V2TaNb2C5 (space group C2/m) / DFT-r2SCAN / computed VBM–CBM gap: 0.00 eV